With PBEsol, we obtain for a neutral vacant calcium site (Va_Ca) (7-fold site) in triclinic Ca-Rh-Zn compound Ca₃RhZn₃ (P1̄, no. 2) (28-atom cell, from the pure elements) an E_f of 1.30 eV.

Calculations on a neutral vacant iridium site (Va_Ir) in orthorhombic V-Ru-Ir compound V₂Ru₅Ir (Amm2, no. 38) (32-atom cell, from the pure elements) with PBEsol yield an E_f of 3.16 eV.

With r2SCAN+rVV10, we obtain for a neutral tin-on-nickel antisite (Sn_Ni) (next to 4 Cu, 4 Ni and 4 Sn) in orthorhombic Ni-Cu-Sn compound Ni₃Cu₃Sn₂ (Pmmm, no. 47) (32-atom cell, from the pure elements) an E_f of 1.47 eV.

Calculations on a neutral vacant gallium site (Va_Ga) (next to 8 Ga, 2 Hf and 2 Sc) in tetragonal Sc-Hf-Ga compound ScHfGa₆ (P4/mmm, no. 123) (32-atom cell, from the pure elements) with MACE-MPA-0 (machine-learned potential) yield an E_f of 0.71 eV.

With MS0, we obtain for a neutral vacant yttrium site (Va_Y) (6-fold site) in rhombohedral Se₂TeY₄ (R3̄m, no. 166) (28-atom cell, from the pure elements) (remark: doubtful: it includes the strain energy of another functional's geometry) an E_f of 0.73 eV.

With PBEsol, we obtain for the neutral indium self-interstitial (Inᵢ) in trigonal Sr-In compound Sr₂In (P31m, no. 157) (27-atom cell, Sr-rich) an E_f of 0.05 eV.

With r2SCAN, we obtain for a neutral vacant tellurium site (Va_Te) (next to 3 Cd and 1 Zn) in orthorhombic ordered Cd₀.₇₅Zn₀.₂₅S₀.₂₅Te₀.₇₅ (Amm2, no. 38) (32-atom cell, from the pure elements) an E_f of 1.87 eV.

Calculations on a neutral vacant cobalt site (Va_Co) (site 2 of 3) in monoclinic cobalt nickel silicide (Co₆NiSi₇) (C2/m, no. 12) (28-atom cell, from the pure elements) with HSE06 (remark: doubtful: it includes the strain energy of another functional's geometry) yield an E_f of 1.04 eV.

With HSE06, we obtain for a neutral vacant gold site (Va_Au) (5-fold site) in tetragonal Y-Pd-Au-Ga compound Y₂PdAu₃Ga₄ (P4̄m2, no. 115) (30-atom cell, from the pure elements) (remark: doubtful: it includes the strain energy of another functional's geometry) an E_f of 1.30 eV.

Calculations on a neutral N interstitial in Sc3Zn2Ga (P-3m1) (36-atom cell, from the pure elements) with r2SCAN yield an E_f of -1.99 eV.

Calculations on a neutral vacant ruthenium site (Va_Ru) (next to 4 Al, 1 Nb and 3 Ti) in monoclinic Ti-Nb-Ru-Al compound Ti₂NbRu₆Al₃ (C2/m, no. 12) (24-atom cell, from the pure elements) with r2SCAN+D3(BJ)-ATM+SOC (remark: doubtful: it includes the strain energy of another functional's geometry) yield an E_f of 2.72 eV.

Calculations on a neutral vacant germanium site (Va_Ge) (site 3 of 4) in trigonal ordered Sn₀.₅Si₂.₅Ge₂C (P3m1, no. 156) (36-atom cell, from the pure elements) with r2SCAN yield an E_f of 2.36 eV.